HSE06 run on In2N3Y (P-3m1) finished: calculated E_g = 1.74 eV
SevenNet-0 (machine-learned potential) run on Pb3HfNb2O9 (Cmmm) finished: mean atomic volume = 14.1 Å³ per atom